Computed values

- Zn₂Yb (Imma): phonons alone in PBEsol, at 300 K mean free path of electrons at 300 K 6.0 nm
- HgRuCsAs (P4/nmm): phonons alone in PBEsol, at 300 K mean free path of electrons at 300 K 6.0 nm